When triangular 10-atom Ti islands on the (0001) surface of Ti in P63/mmc (unreconstructed, one layer high on the crystal's own sites, 6×6 cell, one bounded by A steps (square microfacets) and one by B steps (triangular microfacets)) is calculated with PBEsol (remark: not checked against measurements; includes the corners and the periodic images), the energy of the A-step island relative to the B-step island is 192 meV and the [E(A-step island) − E(B-step island)]/(perimeter in atomic spacings) is 14.3 meV.